Computed values

Po (311) (Pm-3m), 11.9 Å film; SOGGA; workfunction: 4.53 eV
NiFe4, (10-11) film, about 8 Å thick ({733} on the underlying cubic axes); GAM; workfunction: 3.99 eV
LaSn, (001) film, about 13 Å thick, with Ba for the outermost La; hybrid DFT (HSE06); workfunction: 2.60 eV
TcV (110) (Pm-3m), 10.6 Å film; HSE12s; workfunction: 4.74 eV
OsSbTe (001) (P2_1/c), 9.2 Å film; HSE03 (remark: doubtful); workfunction: 4.80 eV
WV2, (10-10) film, about 11 Å thick ({211} on the underlying cubic axes), with Nb for the outermost V; DFT (PBEsol); workfunction: 3.68 eV
Sc5Ru4Pt (P4/mmm), (101) surface, 6.2 Å film; HSEsol (remark: doubtful); workfunction: 3.44 eV
In5Y4Sr (110) (P4/mmm), 10.6 Å film; DFT (PBEsol); workfunction: 3.45 eV
WNb2Si2 (101) (P4/mbm), 9.3 Å film; DFT (r2SCAN); workfunction: 3.98 eV
Ca3La2 (R-3m), (11-20) surface, 7.5 Å film; HISS; workfunction: 2.80 eV
PbYb (101) (P4/mmm), 11.0 Å film; DFT (r2SCAN); workfunction: 3.71 eV
La3P2 (11-20) (R-3m), 8.3 Å film; SCAN+rVV10; workfunction: 2.73 eV
CaIrO3 (R-3), (0001) surface, 19.4 Å film; DFT (r2SCAN); workfunction: 4.84 eV
Hf2Ta3VC6 (C2/m), (100) surface, 14.1 Å film; r²SCAN+SOC; workfunction: 3.48 eV
Mo5Ti2 (0001) (R-3m), 12.7 Å film; hybrid DFT (HSE06); workfunction: 3.95 eV
Sc2PBi (11-20) (R-3m), 7.6 Å film; DFT (r2SCAN); workfunction: 4.14 eV
C14 Cr2Nb (10-10), 8.4 Å film; DFT (r2SCAN); workfunction: 4.04 eV
La2Rh2Zn (C2/c), (001) surface, 11.5 Å film; hybrid DFT (HSE06); workfunction: 3.31 eV
Al5Pd2Ba (010) (Immm), 18.3 Å film; BEEF-vdW; workfunction: 3.62 eV
InZr4C2S (11-20) (P-6m2), 8.4 Å film; WC; workfunction: 2.72 eV
Ti2HfN (100) (Cmmm), 6.8 Å film; DFT (PBEsol); workfunction: 4.13 eV
HfAuAg, (110) film, about 8 Å thick, with Cd for the outermost Ag; DFT-LDA; workfunction: 4.49 eV
AlAg3 (100) (C2/m), 4.0 Å film; DFT-LDA (remark: doubtful); workfunction: 4.67 eV
SrAuGa2Sn (Imm2), (010) surface, 9.3 Å film; DFT (PBEsol); workfunction: 3.87 eV